Simulation summary

| crystal | symmetry | system | method | remark | E_vac − E_VBM [eV] | lab value |
|---|---|---|---|---|---|---|
| germanium monotelluride | No. 19 | 2D sheet, 2 layers thick | HSE03 | - | 5.01 | - |
| K₄CsH₅(100) surface | No. 12 | thickness t = 11.7 Å | r2SCAN+SOC | - | 3.91 | - |
| HgPtCl6 | C2/m | sheet, 1 layer | DFT (r2SCAN) | - | 6.90 | - |
| SnPbSSe(010) surface | No. 8 | thickness t = 10.6 Å | DFT (LDA) | - | 5.04 | - |
| CsKPdH2 | I4mm | (110) surface, 9.0 Å film | TPSS | - | 2.91 | - |
| wolframite nickel(II) tungstate(010) surface | - | thickness t = 16.9 Å | DFT (PBEsol) | not the ground state | 7.21 | - |
| Zn₃CdSe₂Te₂(112̄0) surface | No. 160 | thickness t = 8.4 Å | HISS | - | 6.28 | - |
| BaHAt(100) surface | No. 129 | thickness t = 11.8 Å | DFT (r2SCAN) | - | 4.75 | - |
| molybdenum(IV) telluride | - | 2D sheet | HSE12+SOC | - | 5.17 | - |
| zinc(II) selenide(010) surface | No. 59 | thickness t = 12.3 Å | DFT (PBEsol) | - | 5.58 | ZnSe (F-43m): ionisation energy = 6.7 eV (sum of band gap and electron affinity) |
| SnIn₂O₅(001) surface | No. 63 | thickness t = 15.7 Å | HSE12 | - | 7.79 | - |
| W2Mo3S9Se | Cm | sheet, 1 layer | HISS+SOC | doubtful | 6.11 | - |
| ZnNiY₂O₆(112̄0) surface | No. 148 | thickness t = 5.4 Å | r2SCAN+rVV10 | - | 6.46 | - |
| ZnHg₃S₄(010) surface | No. 8 | thickness t = 10.1 Å | r2SCAN+rVV10 | - | 5.89 | - |
| AgRb₂Cl₇(010) surface | No. 12 | thickness t = 13.7 Å | DFT (PBEsol) | - | 6.86 | - |
| CrLiSe₂(112̄0) surface | No. 164 | thickness t = 10.9 Å | HISS | - | 6.05 | - |
| LaAgO | P4/nmm | (100) surface, 8.0 Å film | DFT (PBEsol) | - | 2.75 | - |
| HgCdS₂(112̄0) surface | No. 160 | thickness t = 6.2 Å | DFT (LDA) | - | 5.67 | - |
| AsP | No. 11 | 2D sheet, 4 layers thick | rVV10 | - | 4.78 | - |
| ZnCu₂I₄(101) surface | No. 121 | thickness t = 10.6 Å | DFT (r2SCAN) | - | 5.43 | - |
| C₃NH₅Br | No. 2 | 2D sheet, 2 layers thick | r2SCAN+D3(BJ) | - | 7.02 | - |
| GaSF | - | neutral Ga vacancy (V(Ga)) in a sheet, supercell size: 48 atoms | DFT (PBEsol) | doubtful | 6.64 | - |
| Zr2TiSe6 | P-31m | sheet, 2 layers | DFT (LDA) | - | 5.58 | - |
| Al5P4Sb | I-4 | (100) surface, 13.3 Å film | BLYP+D3 | - | 4.44 | - |
| IrTiO₄ | - | thin film exposing the (110) face, thickness ≈ 9 Å, indexed as {100} in the underlying tetragonal cell | hybrid DFT (HSE06) | - | 7.34 | - |
| 2H-CuYO₂(112̄0) surface | - | thickness t = 8.8 Å | HISS | - | 5.12 | - |
| Sr₂CN₂F₂(112̄0) surface | No. 164 | thickness t = 10.0 Å | DFT (LDA) | - | 4.26 | - |
| bismuth selenide bromide | No. 186 | 2D sheet, layer count 1 | MS2 | doubtful | 6.64 | - |
| CsHO(100) surface | No. 62 | thickness t = 6.6 Å | HISS+SOC | - | 5.06 | - |
| InTlF₃(100) surface | No. 139 | thickness t = 8.6 Å | DFT (PBEsol) | - | 5.75 | - |
| cadmium(II) bromide | No. 166 | 2D sheet, 4 layers thick | HSE06+D3 | - | 8.07 | - |
| scandium thiophosphate | No. 2 | 2D sheet, layer count 1 | DFT (LDA) | - | 6.57 | - |